First-principles data

* RhCu2Al3 in P-3m1: WC electronic DOS in a window of about ±0.2 eV centered on the Fermi energy 0.229 states/eV per atom
* rutile WO2 in P42/mnm: SCAN electronic DOS in a window of about ±0.2 eV centered on the Fermi energy 0.279 states/eV per atom
* RuAg2Cu3 in P3m1, +2.4% biaxial strain in the (0001) plane, other dimensions held: r2SCAN-L electronic DOS in a window of about ±0.2 eV centered on the Fermi energy 0.535 states/eV per atom, spin polarization near the Fermi level 0.65 %
* tetragonal Hf2MoCd in P4/mmm, tetragonal: HSE12s electronic DOS in a window of about ±0.2 eV centered on the Fermi energy 0.533 states/eV per atom, Fermi velocity averaged over the Fermi surface 4.573 10⁵ m/s
* ZrTe in P-6m2: OFR2 electronic DOS in a window of about ±0.2 eV centered on the Fermi energy 0.152 states/eV per atom, Fermi velocity averaged over the Fermi surface 2.701 10⁵ m/s
* monoclinic MnPt2Co3 in C2/m, monoclinic, under uniaxial strain of +1.5% in the [010] direction: HISS electronic DOS in a window of about ±0.2 eV centered on the Fermi energy 0.206 states/eV per atom, spin polarization near the Fermi level -14.17 %, maximum local spin moment 4.158 Bohr magnetons
* Zr2PdNiCu2In2 in P-4m2: DFT-PBEsol electronic DOS in a window of about ±0.2 eV centered on the Fermi energy 0.418 states/eV per atom
* tetragonal Pt2Ir3Al5 in P4/mmm, tetragonal: DFT-r2SCAN electronic DOS in a window of about ±0.2 eV centered on the Fermi energy 0.206 states/eV per atom
* V2IrNi2Si4 in P3m1, +1% uniaxial strain along [0001]: DFT-r2SCAN electronic DOS in a window of about ±0.2 eV centered on the Fermi energy 0.363 states/eV per atom, spin polarization near the Fermi level 32.87 %, maximum local spin moment 1.076 Bohr magnetons
* VAu in P21/m: PBEsol+SOC (remark: doubtful) electronic DOS in a window of about ±0.2 eV centered on the Fermi energy 0.815 states/eV per atom
* cubic NbPt2 in Fd-3m, cubic: r2SCAN+SOC electronic DOS in a window of about ±0.2 eV centered on the Fermi energy 1.193 states/eV per atom
* tetragonal Ti3FePdNi3 in P4mm, tetragonal: DFT-r2SCAN electronic DOS in a window of about ±0.2 eV centered on the Fermi energy 0.954 states/eV per atom, spin polarization near the Fermi level 5.41 %, maximum local spin moment 3.237 Bohr magnetons